Calculated properties

Q: What does r2SCAN give for BaEuGa4O8 (space group No. 44)?
A: The mean Bader charge (Ba) is 1.65 e, the mean Bader charge (Eu) is 1.71 e, the mean Bader charge (Ga) is 1.89 e and the mean Bader charge (O) is -1.36 e.